Calculated properties

r²SCAN+D3(BJ) gives AuSeO<sub>3</sub> [P-1, No. 2] (remark: doubtful) a hole mass (harmonic mean over directions) of 1.100 m_e.
vdW-DF-cx predicts that LaPtBiO<sub>6</sub> [P312, No. 149] (remark: doubtful) has a hole mass (harmonic mean over directions) of 1.811 m_e.
r2SCAN predicts that Al<sub>3</sub>P<sub>2</sub>As [P-4m2, No. 115] has a hole mass (harmonic mean over directions) of 0.374 m_e.
r2SCAN gives MgGe<sub>2</sub>O<sub>5</sub> [Cmcm, No. 63] (remark: doubtful) a hole mass (harmonic mean over directions) of 2.156 m_e.